{"formula": "Ta5W2", "sg": "R-3m", "case": "(10-14) surface", "xc": "r2SCAN+rVV10", "surface energy γ [J m⁻²]": 3.5}